Simulation summary

HISS predicts that (V_O + H) near the interface of amorphous SiO₂ with overlying monoclinic HfO₂(001) (2.0 Å into the a-SiO₂ from interface 1) (remark: one site in one model; includes a wider rearrangement of the stack; the same calculation in HSE06 missed its lab check) has a transition level above valence band of monoclinic HfO2 (+1/-1) of 5.80 eV. HSE06 on r2SCAN+rVV10 geometries gives Be-doped wurtzite ZnO with Be on 25% of cation sites (biaxially strained (-3%) (0001) film, single Zn₃₆Be₁₂O₄₈ SQS, coherent polarization reversal through the layered hexagonal phase) (remark: the band's highest image may be no saddle) a theoretical band gap (at the transition state) of 3.2 eV. r2SCAN ΔSCF on HSE06 geometries gives a Si atom (bonded to 4 N at 1.65 to 1.86 Å; 3.3 Å from the defect's centre; 5.1 Å into the amorphous Si3N4 from the interface at the metal face (0001) of Al0.25Ga0.75N) at interstitial H (charge +1; 4.7 Å into the amorphous Si3N4 from the interface at the N face (000-1) of Al0.25Ga0.75N) in a stack of Si₃N₄ on polar-face Al₀.₂₅Ga₀.₇₅N (remark: atoms' shifts narrowly missed their lab check; one small model of the interface; the frozen core made Si's shifts 12% too large in test molecules) a core-level Si 2p binding-energy shift (relative to the mean line inside the amorphous Si3N4 without the defect) of 0.65 eV. RPBE//r2SCAN+rVV10 gives the ligand transfer F* + SnCl4 → Cl* + SnFCl3, which hands Cl to a top In atom (originally bonded to 6 F) on InF3(01-12) (1.17 nm² cell) (remark: not checked against measurements) an energy of the most strongly bound state found (relative to the separated reactants) of 0.12 eV and a reaction energy (from the most strongly bound state found to the separated products) of -0.03 eV. TASK predicts that indium on the hafnium site near the interface of a-HfO₂ on a-InGaZn₄O₇ (1.1 Å from interface 2 in a-HfO₂, coordinated by 6 O) (remark: one site in one model; involves a charge at which the stack's own anions bond to each other; not converged with the cell's size; the same calculation in HSE06 missed its lab check) has an effective correlation energy U (charge 0) of -0.11 eV. r2SCAN+rVV10 gives 1L-TiOBr₂ in the NbOI₂-type phase (uniform polarization reversal at fixed lattice) (remark: not checked against measurements) a switching barrier of 92.34 meV per 8-atom cell. PBEsol on r2SCAN geometries predicts that vacancy-assisted Zr migration in Nb₄N₃ (space group No. 139) (occupying the Nb lattice site, associated with a missing Nb atom) (remark: the same calculation in r2SCAN missed its lab check) has an activation energy of diffusion at a fixed vacancy concentration of 3.83 eV. DFT-r2SCAN gives Sc_Si at the Si core of the 30° Shockley partial dislocation in SiC (space group No. 216) (Burgers vector 1/6⟨112⟩, line along ⟨110⟩, glide plane (111), core structure: glide set, with its core atoms paired along the line, one defect per 12.3 Å of line) (remark: not checked against measurements) a transition level above the bulk valence band (+1/-1, at the core) of 1.06 eV and a transition level above the bulk valence band (0/-1, in the bulk) of 0.31 eV. r2SCAN ΔSCF predicts that Be on Ga's site next to a vacancy of As in CuAu-I ordered InGaAs2 (space group P-4m2) (In and Ga in alternate (001) planes (the real alloy is mostly random), charge +2, atom: Be with 3 As at 2.21 to 2.23 Å, part of the defect) (remark: such values missed their lab check, which had only other elements; one k-point can split like atoms by about 0.3 eV) has a core-level Be 1s binding-energy shift (relative to Be on Ga's site at charge -1) of 0.87 eV. DD-r2SCAN predicts that Cl substituting for O neighboring Ge substituting for Al in alpha-Al₂O₃ (space group No. 167) (lowest-energy structure taken separately for each charge) (remark: not checked against measurements) has a transition level above valence band (0/-1) of 8.11 eV, a pressure coefficient of the transition level's height above the valence band (0/-1) of 21 meV/GPa and a pressure coefficient of the transition level's depth below the conduction band (0/-1) of 29 meV/GPa. DFT-PBEsol predicts that Zn randomly substituted for Rh in Rh (space group No. 225) (concentration of 2.9 per 100 host sites) has a shortest distance from Zn to the nearest Zn of 2.67 Å, a shortest distance from Zn to the nearest Rh of 2.66 Å and a shortest distance from Rh to the nearest Rh of 2.64 Å. LAK on r2SCAN geometries predicts that an O atom (bonded to 2 In and 2 Zn at 2.00 to 2.16 Å) in a-InGaZnO (In:Ga:Zn = 2:1:3) (quenched, defect-free, sample ID 7) (remark: such values missed their lab check; a learned potential made the glass) has a quadrupole coupling C_Q of ¹⁷O of 2.82 MHz. DFT-HSE06 predicts that a Ge vacancy near the interface between SiO₂ and relaxed Si₀.₂₅Ge₀.₇₅(001) (at a depth of 3.3 Å in the Si₀.₂₅Ge₀.₇₅ from interface 2, with 3 Ge + 1 Si as nearest neighbors) (remark: one site in one model; a nearby site is lower; a lower state of another sort isn't counted; this method missed its lab check) has an effective correlation energy U (charge 0) of 0.37 eV, an effective correlation energy U (charge -1) of 0.52 eV and an effective correlation energy U (charge -2) of 0.50 eV. PBE0-D3(BJ)//ωB97X-D3(BJ) predicts that the gas-phase ligand exchange IrCl3 + SiH2I2 → IrCl2I + SiH2ClI (remark: not checked against measurements; strong spin-orbit coupling is left out) has a reaction enthalpy at 298 K of -65.8 kJ/mol. DD-RSH-CAM gives Pt substituting for B in BN (space group No. 216) (remark: spin-orbit coupling matters here, and is left out; less sure for a partly filled d or f shell) a transition level above valence band (-1/-2) of 5.25 eV and a transition level below conduction band (-1/-2) of 1.29 eV. harmonic transition-state theory on rev-vdW-DF2 gives dissociation of adsorbed SiH₃CH₃ into adsorbed SiH₂CH₃ and adsorbed H on Ni-terminated δ-Ni₂Si(100), axes ordered b < a < c, at a CH₂CHCH₂ precoverage of 2.9 nm⁻² (A = 1.05 nm²) (remark: this method missed its lab check on clean surfaces' barriers; the layer rearranges into a higher form than its reference, and a lower one may exist) a log10 of the forward rate constant in s⁻¹ (200 °C) of 13.0, a log10 of the forward rate constant in s⁻¹ (300 °C) of 13.0, a log10 of the forward rate constant in s⁻¹ (400 °C) of 13.0, a log10 of the backward rate constant in s⁻¹ (300 °C, per site at unit coverages) of 12.0 and a log10 of the reaction probability per collision from the gas (300 °C, if the layer doesn't block it) of 0.0. rev-vdW-DF2 on r2SCAN+rVV10 geometries gives the reaction Sn-O + NH3 → Sn-NH2 + H-O of one molecule with one Sn-O bond in amorphous-phase SnO₂ (at a typical 2.07 Å bond making Sn–O–Sn angles of 113° and 128°, target Sn bonded to 5 O, leaving O to 3 Sn) (remark: barely checked against measurements; a learned potential made the glass; other bonds change too; probably about 0.2 eV too low, to judge by coupled cluster on molecules; the search is unsure in glasses with a metal; includes the molecule's move from another atom, where it may react more easily; the attacked bond doesn't fully break) an activation barrier (from the molecule's lowest state beside the bond) of 1.50 eV. HSE06 ΔSCF on r2SCAN+rVV10 geometries predicts that a surface Hf atom (bonded to 6 O, and to Cl of the adsorbate; 1.4 Å below the adsorbate-free surface's top heavy atom; Hf-O 2.07 to 2.13 Å, Hf-adsorbate Cl 2.93 Å; one of 2 alike) beside the adsorbed product of the step SiCl3* → SiCl2* + Cl* (earlier: Si2Cl6 dissociates at its bond to SiCl3; SiCl3 = trichlorosilyl) on clean m-HfO₂(1̄11) (areal coverage of 0.76 per square nanometer) (remark: its lab check passed, but had no case like this; its calibration, in a metal, may not carry over; the product may have lower forms; less sure for a transition metal in a compound) has a core-level Hf 4f7/2 binding energy (from the vacuum level of the adsorbate-free surface, calibrated to one measured line) of 21.65 eV. optB88-vdW on rev-vdW-DF2 geometries gives an ordered monolayer of the amine C12H27N (R-NH2 → RNH2*, R = dodecyl) on pristine NiAl(110) (areal density 3.46 nm⁻², 2-molecule supercell) (remark: not checked against measurements) a reaction energy per molecule (from the uncoated surface and the gas, negative if favourable) of -2.15 eV. DFT-PBEsol gives the band of the bend of SiH bonded to two Cl and Si (the higher in wavenumber of 2 such; one mode per cell) at the reacting site after the step SiH2Cl2(g) → SiHCl2* + H* (at an adatom and the nearest rest atom (bare Si and bare Si)) on clean Si(111)-2 × 2 bearing adatoms (simulation cell of 1.5 nm²) (remark: not checked against measurements; the product may have lower forms; rough, from few k-points) an infrared intensity (per cell, summed over both in-plane directions) of 55 km/mol. harmonic transition-state theory on optB88-vdW//rev-vdW-DF2 predicts that the dissociation of Al(Me-amd)Cl* into AlCl* and Me-amd* on Al/Ru-terminated RuAl(110) (Me-amd: N,N'-dimethylacetamidinate) (remark: the same calculation in rev-vdW-DF2 missed its lab check on barriers) has a log10 of the forward rate constant in s⁻¹ (200 °C) of 9.2, a log10 of the forward rate constant in s⁻¹ (300 °C) of 9.5, a log10 of the forward rate constant in s⁻¹ (400 °C) of 9.7 and a log10 of the backward rate constant in s⁻¹ (300 °C, per site at unit coverages) of 11.2. LAK on r2SCAN geometries gives Sn-substituted GaN (P63mc, N-site dopant fraction 1.39%, dopant density 6.1×10²⁰ cm⁻³) (periodically doped with neutral impurities, r2SCAN cell parameters from before doping, excluding SOC) (remark: not checked against measurements) a magnetic moment per dopant of 1 μB, a magnetic moment on Sn of 0.33 μB and a magnetic moment on Sn's neighbors of 0.15 μB. DFT-r2SCAN predicts that vacancy-assisted In migration in AlSc (space group No. 221) (In substituting for Sc together with an Sc vacancy as the initial state, whose lowest-energy solute-vacancy complex places In on an Al site) (remark: not checked against measurements; the whole cell distorts, so it may depend on the cell's size; an upper bound; activation energies built on it missed their lab check) has a migration barrier (in all three dimensions) of 1.67 eV and a top of the highest hop in which the guest moves (above the lowest guest-vacancy pair) of 1.30 eV. r2SCAN+rVV10 gives the band of the symmetric N-H stretch of weakly hydrogen-bonded NH2 bonded to Si (one mode per cell) at the reacting site after the step N-H* + RuCp2 → N-Ru(C5H5)* + CpH on (0001) surface of β-Si₃N₄ bearing 6.0 NH₂ and 6.0 NH per square nanometer (simulation cell of 1.5 nm²) (remark: not checked against measurements; the product may have lower forms) an infrared intensity (per cell, field normal to the surface) of 34 km/mol.